Calculated properties

Task: estimate the r2SCAN result for an O atom (bonded to 1 Ga and 3 Zn; to 1 Ga and 2 Zn without the defect; 3.96 Å from the defect) at an O vacancy (charge +2; the missing O was bonded to 1 In and 3 Zn; nearest metals Zn at 2.2 Å, In at 2.3 Å, Zn at 2.5 Å, Zn at 2.5 Å and Zn at 3.4 Å) in amorphous InGaZnO_x (In/Ga/Zn molar ratio 3/1/2) (remark: not checked against measurements; a learned potential made the glass; without the cell's charged background, about 0.2 eV higher per unit of positive charge; with the core hole its sign may differ).
Answer: O 1s XPS binding energy shift (initial-state approximation) referenced to the mean of all O sites in the defect-free film 0.69 eV and ΔEB(O 1s, initial state) with respect to the same site in the defect-free cell 0.56 eV